Calculated properties

At the hybrid DFT (HSE06) level, HfCuSn in P6_3mc (remark: without LO-TO splitting) shows a highest-frequency Γ mode without LO–TO splitting of 206 cm^-1.

According to DFT (r2SCAN), In2GaAsSb2 in P-4m2 (remark: without LO-TO splitting) has a highest-frequency Γ mode without LO–TO splitting of 218 cm^-1.

At the PET-MAD-S 1.6+D3(BJ) (machine-learned potential) level, Sr2SeF2 in I4/mmm (remark: without LO-TO splitting) shows a highest-frequency Γ mode without LO–TO splitting of 330 cm^-1.

At the DFT (r2SCAN) level, Na2PbSnCl6 in R3 (-1% [0001] uniaxial strain) (remark: without LO-TO splitting) shows a highest-frequency Γ mode without LO–TO splitting of 231 cm^-1.